Calculated properties

[transition-state theory on optB88-vdW//r²SCAN+rVV10] bare W(110), reaction Al(iBu)3 → C12H26Al* + H* (by C-H scission; Al(iBu)3 = triisobutylaluminium) at a full inhibitor layer of aniline (bound by aniline → C6H6N* + ½ H2; 2.7 per nm²), 1.48 nm² cell, gas at 10 Pa (remark: not checked against measurements; assumes that the H is carried off; with estimated vibrations): log10 of the net rate per site in s⁻¹, ignoring competing reactions (150 °C) = -8.9, log10 of the net rate per site in s⁻¹, ignoring competing reactions (250 °C) = -5.5, log10 of the net rate per site in s⁻¹, ignoring competing reactions (350 °C) = -5.2